Task: estimate the r²SCAN+U result for Mg2MnWO6 (space group R3).
Answer: mean linear thermal expansion at 300 K in the full quasi-harmonic approximation by r2SCAN+U 10.6 10⁻⁶/K and share of the positive part of the expansion at 300 K that modes with a negative Grüneisen parameter cancel, by r2SCAN+U 0.00 %